Calculated properties

crystal  system  method  remark  result
H₃PO₄-induced Zr–N bond rupture in the oxidized zirconium nitride surface model Zr(OH)₃-NHZr(OH)₃ under aqueous conditions  3 further explicit waters, etchant at 1 mol/L, a path on which the metal first binds the new group  r2SCAN-D4/SMD//B3LYP-D4  this method missed its lab check; includes the metal's uptake of water; the metal may hold too few waters; forms with a further bridge, which can be much lower, were left out  Gibbs energy of the reactant complex relative to the separated reactants (25 °C) -151.0 kJ/mol; Gibbs energy of the first transition state relative to the separated reactants (Zr-O forms, 25 °C) -151.6 kJ/mol; Gibbs energy of the intermediate relative to the separated reactants (with the bond whole and a new group other than water on the metal, 25 °C) -188.3 kJ/mol; Gibbs energy of the product complex relative to the separated reactants (25 °C) -226.9 kJ/mol
4H-SiC  indium substituting for silicon (In_Si), 4H polytype, charge 0, spin 1/2, on the hexagonal site of Si, about C1 symmetry  HSE06  -  net spin on all the C atoms 0.93 electrons; net spin on all the In atoms 0.04 electrons; net spin on all the Si atoms 0.03 electrons
gas-phase reaction Ti(OMe)3(OiPr) → Ti(OMe)3 + OiPr  -  CCSD(T)//PBE0-D3(BJ)  not checked against measurements  bond dissociation enthalpy at 298 K 410.1 kJ/mol
dissociation of adsorbed MoO₂ into adsorbed MoO and O on O-precovered Mo(110) (10.7 O atoms per nm²)  1.12 nm² cell  optB88-vdW//rev-vdW-DF2  the same calculation in rev-vdW-DF2 missed its lab check on clean surfaces' barriers; the layer rearranges into a higher form than its reference, and a lower one may exist; an adsorbed state may be short-lived; the layer has a lower arrangement that the search missed; the barrier may be too high, as the path starts above the reactants' lowest state; the saddle has no imaginary mode on a rigid slab; the barrier may be too low, as DFT didn't follow the whole path  reverse activation barrier from the separately adsorbed products 1.46 eV
Si  germanium–nitrogen defect pair (Ge_Si–Nᵢ), charge 0, spin 1/2, about Cs symmetry, nucleus: Si with 4 Si at 2.33 to 2.36 Å, 3.73 Å from the atom with the most spin, mean of 2 alike  HSE06  the isotropic part lacks core polarization  isotropic ²⁹Si hyperfine coupling a -24.1 MHz; axial ²⁹Si hyperfine coupling b (A∥ = a + 2b) -3.38 MHz
gas-phase ligand substitution of TiCl₄ with SiH₃N(CH₃)₂, giving Ti(N(CH₃)₂)Cl₃ and releasing SiH₃Cl  -  transition-state theory with Eckart tunneling on CCSD(T)//ωB97X-D3(BJ)  not checked against measurements; its basis overbinds saddles with such heavy atoms, so the barrier is probably too low  log10 of the rate constant in cm³ molecule⁻¹ s⁻¹ (100 °C, high-pressure limit) -20.8; log10 of the rate constant in cm³ molecule⁻¹ s⁻¹ (200 °C, high-pressure limit) -19.7; log10 of the rate constant in cm³ molecule⁻¹ s⁻¹ (300 °C, high-pressure limit) -19.0; log10 of the rate constant in cm³ molecule⁻¹ s⁻¹ (400 °C, high-pressure limit) -18.4
gaseous AuF3  name: gold trifluoride  ωB97M-V//ωB97X-D3(BJ)  -  change in the cation's energy on relaxing from the neutral's geometry -0.19 eV; change in the anion's energy on relaxing from the neutral's geometry -0.47 eV
Ir_4 cluster on the clean TiN(100) surface  lowest flat-lying form  r2SCAN+rVV10  -  shortest Ir-Ir distance within the cluster 2.57 Å; shortest distance to a surface N atom 1.93 Å; net Bader charge on the cluster -1.68 e; net Hirshfeld spin moment on the cluster 0.4 μB; adhesion energy against the free cluster frozen in this shape (positive if bound) 13.21 eV
amorphous SiO2 with 4.1 OH per nm²  reaction O-H* + Hf(OtBu)4 → O-Hf(OtBu)3* + tBuOH (Hf(OtBu)4 = tetrakis(tert-butoxo)hafnium) at a full inhibitor layer of (dimethylamino)trimethylsilane (bound by SiMe3(NMe2) + H* → SiC3H9* + C2H7N; 2.8 per nm²), 1.45 nm² cell, gas at 10 Pa  transition-state theory on rev-vdW-DF2//r2SCAN+rVV10  not checked against measurements; from a constrained structure, not a true saddle; one patch of a glass that a learned potential made; the slab has a lower form; with estimated vibrations  log10 of the net rate per site in s⁻¹, ignoring competing reactions (150 °C) -30.2; log10 of the net rate per site in s⁻¹, ignoring competing reactions (250 °C) -26.0; log10 of the net rate per site in s⁻¹, ignoring competing reactions (350 °C) -23.1
O-deficient site (V_O) with 2 H added, close to the a-HfO₂/a-In₃GaZn₂O₈ interface  0.0 Å into the amorphous HfO2 from interface 2  HISS  one site in one model; includes a wider rearrangement of the stack; a lower structure may be missing; the passivant doesn't stay bonded at the defect; a nearby site is lower; a lower state of another sort isn't counted; not checked against measurements  binding energy (positive if bound) relative to 2 free H atoms (Fermi level at the VBM of amorphous In3GaZn2O8) 10.87 eV; binding energy (positive if bound) relative to 2 free H atoms (Fermi level at mid-gap of amorphous In3GaZn2O8) 7.69 eV
HF on clean TaC(100)  coverage 0.78 per nm², intact  r2SCAN+rVV10  this method missed its lab check; at best metastable, as a reacted form is lower in r2SCAN+rVV10  adsorption energy (negative if bound) -0.54 eV
gas-phase ligand-exchange reaction WBr₅ + Si₂H₆ → WHBr₄ + SiH₃SiH₂Br  -  r2SCAN-D4//ωB97X-D3(BJ)  not checked against measurements; strong spin-orbit coupling is left out  activation enthalpy at 298 K (from separated reactants, doublet path) 51.8 kJ/mol
amorphous indium gallium zinc oxide with an atomic ratio of In:Ga:Zn = 4:1:1  O atom (neighbours Ga at 1.81 Å (which has 4 O), Ga at 1.87 Å (4 O), Zn at 1.95 Å (4 O)), defect-free, quenched sample 2, 1 eV broadening, energy scale calibrated to ZnO's measured peak  r2SCAN with half a core hole  such values missed their lab check; a learned potential made the glass  onset of the O K-edge absorption (where the cross-section reaches 0.25 Mb) 533.05 eV; centroid of the O K-edge absorption (over 528 to 548 eV) 539.19 eV; peak energy of the O K-edge absorption (the only peak) 536.7 eV
CpH adsorbed on Al/Ni-terminated NiAl(110) precovered with 6.4 Al(CH3) per nm²  0.94 nm² cell  rev-vdW-DF2  -  net Bader charge on the adsorbate 0.01 e; work function change on adsorption -0.11 eV; highest harmonic wavenumber of the adsorbate 3134 cm-1
splitting of surface-bound PH into adsorbed hydrogen and phosphorus atoms on Ni/Si-terminated NiSi(111)  -  r2SCAN+rVV10//rev-vdW-DF2  the same calculation in rev-vdW-DF2 missed its lab check  activation barrier from the adsorbed reactant 0.26 eV
monoclinic (P21/c) ZrO₂ with Y on 6.25% and Gd on 6.25% of cation sites and compensating vacancies on 3.12% of O sites  stress-free, one quasi-random Zr28Y2Gd2O62 cell  r2SCAN+rVV10  -  effective coordination number of O 3.4; mean bond length of O 2.149 Å
amorphous indium gallium zinc oxide with an atomic ratio of In:Ga:Zn = 2:1:1  O atom (bonded to 3 In and 1 Ga; 2.48 Å from the defect) at an O vacancy holding two H (charge +2; as one H on metal and a hydroxyl; the missing O was bonded to 3 In; nearest metals In at 1.9 Å, In at 2.1 Å, In at 2.3 Å, In at 3.1 Å and Ga at 3.3 Å)  LAK on r2SCAN geometries  such values missed their lab check; a learned potential made the glass; the sign means little, as η is near 1  quadrupole coupling C_Q of ¹⁷O 1.50 MHz
dissociative electron ionisation of an isolated MoO(NH₂) molecule giving neutral Mo(NH₂), O⁺ and 2 outgoing electrons  -  B2GP-PLYP-D3(BJ)//ωB97X-D3(BJ)  not checked against measurements; a structure keeps a stray imaginary mode  thermochemical threshold energy at 0 K 20.40 eV
β-Si3N4(0001) with 6.0 NH2 and 6.0 NH per nm²  etch step (*N)2(*NH)SiF + HCOOH(g) → (*N)2SiF(OCHO)···*NH2 (HCOOH adding across the Si-N back bond (to *NH)), 1.50 nm² cell  RPBE//r2SCAN+rVV10  not checked against measurements  adsorption energy before reaction (negative if bound) -0.14 eV; reaction energy (from the separated reactants to the product) 1.28 eV; reaction energy (from the separated reactants to the product, at the best site found) 1.26 eV
clean ruthenium (0001) surface  reaction Ta(NMe2)5 → C10H29N5Ta* + H* (by C-H scission; Ta(NMe2)5 = pentakis(dimethylamido)tantalum) at a full inhibitor layer of acetic acid (bound by AcOH → C2H3O2* + ½ H2; 7.6 per nm²), less one molecule per cell,, 1.57 nm² cell, gas at 10 Pa  transition-state theory on optB88-vdW//r2SCAN+rVV10  not checked against measurements; with estimated vibrations  Arrhenius activation energy of the reaction from the adsorbed state (250 °C) 1.85 eV; log10 of the rate constant of the reaction from the adsorbed state in s⁻¹ (250 °C) -8.3; log10 of the reaction probability per collision (250 °C) -21.2
Rh_3 cluster on the clean GaN(101̄0) surface  unreacted with the surface  r2SCAN+rVV10  this method missed its lab check; the heaped form may be barely stable, or a saddle  energy of the heaped or upright form less the flat-lying form 1.28 eV
the Σ41 (338)[1-10] symmetric tilt grain boundary in bcc Ta  -  GGA-PBEsol  the same calculation in r2SCAN missed its lab check; may depend on the cell's size  grain boundary energy 1.200 J/m²
acid hydrolysis of the Si–C bond in Si(OH)₃-C(SiH₃)₃ (a cluster model of SiC or SiCO) by H₃O⁺ in aqueous solution  3 further explicit waters, etchant at 1 mol/L, associative path  ωB97M-V/SMD//B3LYP-D4  this method missed its lab check; probably too high, as the hydronium must stay beside the bond  gas-phase electronic part of the Gibbs energy barrier at 25 °C 246.1 kJ/mol; continuum solvation part of the Gibbs energy barrier at 25 °C -137.3 kJ/mol; zero-point part of the Gibbs energy barrier at 25 °C 9.8 kJ/mol; thermal enthalpy part of the Gibbs energy barrier at 25 °C -5.5 kJ/mol; entropic (-TΔS) part of the Gibbs energy barrier at 25 °C 63.4 kJ/mol
amorphous hydrogenated silicon carbonitride (a-SiCN:H) containing 39 at.% hydrogen (Si₃₆N₂₂C₂₈H₅₄ model)  reaction Si-C + HCl → Si-Cl + H-C of one molecule with one Si-C bond, at one 1.92 Å bond picked for a low transition state, with the attacked Si bonded to 2 N and 2 C, and the leaving C to 1 H and 3 Si at angles of 93°, 102° and 146° to the bond  transition-state theory on r2SCAN+rVV10  not checked against measurements; the glass is a bond-switching model; the highest of 2 saddles; rough, as the saddle's unstable mode wasn't resolved; no tunnelling or back reaction  log10 of the prefactor in s⁻¹ (including the zero-point term, 25 °C) 10.9; log10 of the rate constant in s⁻¹ (once the molecule is beside the bond, 400 °C) 9.0; log10 of the rate per bond in s⁻¹ (in equilibrium with the gas at 1 bar, 400 °C) 5.5; log10 of the prefactor in s⁻¹ (including the zero-point term, 400 °C) 11.1; log10 of the rate constant in s⁻¹ (once the molecule is beside the bond, 900 °C) 9.9; log10 of the rate per bond in s⁻¹ (in equilibrium with the gas at 1 bar, 900 °C) 5.6